Y₃RhGa₃Sn₂ intermetallic (P6̄2m) was studied in r2SCAN, where its absorption cross section per particle volume (C_abs/V) for a small sphere immersed in water, 400 to 700 nm equals 11 μm²/μm³ and its absorption cross section per particle volume (C_abs/V) for a small sphere immersed in water, 700 to 1350 nm equals 3.3 μm²/μm³.
Within r2SCAN+rVV10, indium(I) selenide (In₂Se) (C2/m) is found to have an absorption cross section per particle volume (C_abs/V) for a small sphere immersed in water, 400 to 700 nm of 10 μm²/μm³ and an absorption cross section per particle volume (C_abs/V) for a small sphere immersed in water, 700 to 1350 nm of 4.6 μm²/μm³.
Within r2SCAN, NiCuZn intermetallic (C2/c) is found to have an absorption cross section per particle volume (C_abs/V) for a small sphere immersed in water, 400 to 700 nm of 19 μm²/μm³ and an absorption cross section per particle volume (C_abs/V) for a small sphere immersed in water, 700 to 1350 nm of 4.5 μm²/μm³.
La₂YGa₂ intermetallic (P4/mbm) was studied in r2SCAN, where its absorption cross section per particle volume (C_abs/V) for a small sphere immersed in water, 400 to 700 nm equals 22 μm²/μm³ and its absorption cross section per particle volume (C_abs/V) for a small sphere immersed in water, 700 to 1350 nm equals 5.7 μm²/μm³.
Within r2SCAN, SrAgAu₂Al intermetallic (I4̄m2) is found to have an absorption cross section per particle volume (C_abs/V) for a small sphere immersed in water, 400 to 700 nm of 30 μm²/μm³ and an absorption cross section per particle volume (C_abs/V) for a small sphere immersed in water, 700 to 1350 nm of 4.6 μm²/μm³.
Within r2SCAN, Y₆Ge₂As₃Se (C2/m) is found to have an absorption cross section per particle volume (C_abs/V) for a small sphere immersed in water, 400 to 700 nm of 14 μm²/μm³ and an absorption cross section per particle volume (C_abs/V) for a small sphere immersed in water, 700 to 1350 nm of 9.4 μm²/μm³.
Within r2SCAN, ZrAuGaSn (Pmmm) is found to have an absorption cross section per particle volume (C_abs/V) for a small sphere immersed in water, 400 to 700 nm of 12 μm²/μm³ and an absorption cross section per particle volume (C_abs/V) for a small sphere immersed in water, 700 to 1350 nm of 5.9 μm²/μm³.
Sr₂Pd₁₅Bi₂ intermetallic (R3̄m) was studied in r2SCAN, where its absorption cross section per particle volume (C_abs/V) for a small sphere immersed in water, 400 to 700 nm equals 16 μm²/μm³ and its absorption cross section per particle volume (C_abs/V) for a small sphere immersed in water, 700 to 1350 nm equals 4.2 μm²/μm³.
Within r2SCAN, MoPt₃Si₄ (molybdenum platinum silicide) (Pnma) is found to have an absorption cross section per particle volume (C_abs/V) for a small sphere immersed in water, 400 to 700 nm of 8.5 μm²/μm³ and an absorption cross section per particle volume (C_abs/V) for a small sphere immersed in water, 700 to 1350 nm of 6.0 μm²/μm³.
Within r2SCAN, Ba4PtSi3 (Pmm2) is found to have an absorption cross section per particle volume (C_abs/V) for a small sphere immersed in water, 400 to 700 nm of 16 μm²/μm³ and an absorption cross section per particle volume (C_abs/V) for a small sphere immersed in water, 700 to 1350 nm of 7.1 μm²/μm³.
Within r2SCAN, Sc₆Pd₅ intermetallic (Cmmm) is found to have an absorption cross section per particle volume (C_abs/V) for a small sphere immersed in water, 400 to 700 nm of 30 μm²/μm³ and an absorption cross section per particle volume (C_abs/V) for a small sphere immersed in water, 700 to 1350 nm of 5.8 μm²/μm³.
YPd₂Zn₂ intermetallic (P2₁/m) was studied in r2SCAN, where its absorption cross section per particle volume (C_abs/V) for a small sphere immersed in water, 400 to 700 nm equals 25 μm²/μm³ and its absorption cross section per particle volume (C_abs/V) for a small sphere immersed in water, 700 to 1350 nm equals 5.1 μm²/μm³.